DFT results

Task: estimate the PBEsol ΔSCF on r2SCAN+rVV10 geometries result for a surface Al atom (bonded to 5 O; 1.8 Å below the surface's top heavy atom; one of 5 alike) of hydroxylated (1-102)-oriented α-Al2O3 slab with 4.1 singly coordinated and 4.1 bridging OH groups per nm².
Answer: core-level Al 2p3/2 binding-energy shift (relative to the substrate's own line) 0.48 eV